Cd2Sn2SbAs3 (C2), electrons / r2SCAN+SOC (remark: The undoped crystal's own electrons and holes change the coefficient by 10 μV/K or more up to 10¹⁸ per cm³ at 300 K, up to 10¹⁸ at 600 K and up to 10¹⁹ at 900 K, and the second set's often at heavier doping and lower temperature too. Those values hang on the gap, and on giving electrons and holes the same relaxation time. r2SCAN usually makes a gap too narrow. HSE06 gives these bands a gap of 0.11 eV) / Seebeck coefficient S at T = 600 K and doping concentration 1e+18 cm⁻³ -72 μV K⁻¹ / Seebeck coefficient S at T = 600 K and doping concentration 1e+19 cm⁻³ -76 μV K⁻¹
CaZn2P2 (P-3m1, #164), conduction-band electrons / r2SCAN+SOC (remark: The undoped crystal's own electrons and holes change the coefficient by 10 μV/K or more up to 10¹⁸ per cm³ at 900 K, and the second set's often at heavier doping and lower temperature too. Those values hang on the gap, and on giving electrons and holes the same relaxation time. r2SCAN usually makes a gap too narrow. HSE06 gives these bands a gap of 1.51 eV) / Seebeck coefficient S at T = 600 K and doping concentration 1e+18 cm⁻³ -615 μV K⁻¹ / Seebeck coefficient S at T = 600 K and doping concentration 1e+19 cm⁻³ -418 μV K⁻¹ / Seebeck coefficient S at T = 600 K and doping concentration 1e+20 cm⁻³ -227 μV K⁻¹ / Seebeck coefficient S at T = 600 K and doping concentration 1e+21 cm⁻³ -83 μV K⁻¹